formula	symmetry	system	method	integrated d spin density inside the atomic PAW sphere [electrons]
anatase TiO2	#141	complex formed by N replacing O and Al replacing Ti, charge +1, spin 1/2, about Cs symmetry, nucleus: Ti with 6 O at 1.82 to 2.16 Å, 3.13 Å from the atom with the most spin	HSE06	0.001